Calculated properties

Compound; Symmetry; Case; Theory; Result
PtSn4-type Sn4Ir; -; (001) plane strained biaxially by -1.5%; DFT (r2SCAN); "first-shell Ir bond distance (max.) 2.766 Å; out-of-plane strain normal to (001) 1.647 %"
Ir2RuWO8; Cmmm, No. 65; (100) plane strained biaxially by -1%; DFT (PBE); "first-shell Ir bond distance (max.) 2.025 Å; out-of-plane strain normal to (100) 0.544 %"
CaIrS2O; Cmcm; at 7.5 GPa; DFT (r2SCAN); "first-shell Ir bond distance (max.) 2.322 Å; (V − V0)/V0 -6.783 %"
IrCuAl2; Cmme; -1.2% biaxial strain in the (010) plane; DFT (PBEsol); "first-shell Ir bond distance (max.) 3.109 Å; out-of-plane strain normal to (010) 0.729 %"
Ir2LiNaO4; P2/m, No. 10; (010) plane strained biaxially by +2.4%; DFT (PBE); "first-shell Ir bond distance (max.) 2.120 Å; out-of-plane strain normal to (010) -1.452 %"
Ga3Ir2La2Sb3; Cm, No. 8; (001) plane strained biaxially by -1%; DFT (PBE); "first-shell Ir bond distance (max.) 2.638 Å; out-of-plane strain normal to (001) 1.073 %"
Ti3IrSi4; Pm; -0.8% biaxial strain in the (001) plane; DFT (r2SCAN); "first-shell Ir bond distance (max.) 2.643 Å; out-of-plane strain normal to (001) 0.991 %"
Pt2Ir2GeSi3; Pm, No. 6; +3% uniaxial deformation along [100]; DFT (r2SCAN); "first-shell Ir bond distance (max.) 3.051 Å; mean transverse strain ε_trans -0.820 %"
Al9Ir2; P21/c, No. 14; -1.2% uniaxial deformation along [001]; DFT (PBE); "first-shell Ir bond distance (max.) 2.604 Å; mean transverse strain ε_trans 0.233 %"
NbIr2RuO8; Cmm2, No. 35; (001) plane strained biaxially by +0.5%; DFT (PBEsol); "first-shell Ir bond distance (max.) 2.070 Å; out-of-plane strain normal to (001) -0.500 %"
Cu3Ir; Cmmm, No. 65; -; DFT (r2SCAN); first-shell Ir bond distance (max.) 2.678 Å
IrW3Ti4Si8; Pm, No. 6; under 4 GPa; DFT (PBEsol); "first-shell Ir bond distance (max.) 2.574 Å; (V − V0)/V0 -1.991 %"
FeIrNi2; Pmm2; -; DFT (PBE); first-shell Ir bond distance (max.) 2.664 Å
InCuAgIr; Pmmm, No. 47; (001) plane strained biaxially by -2.25%; DFT (r2SCAN); "first-shell Ir bond distance (max.) 2.874 Å; out-of-plane strain normal to (001) 2.549 %"
CoIrRuTa; Pmmm, No. 47; (100) plane strained biaxially by -1%; DFT (r2SCAN); "first-shell Ir bond distance (max.) 2.696 Å; out-of-plane strain normal to (100) 1.087 %"
MoIrO5; Amm2, No. 38; (001) plane strained biaxially by +1.2%; DFT (r2SCAN); "first-shell Ir bond distance (max.) 2.053 Å; out-of-plane strain normal to (001) -0.465 %"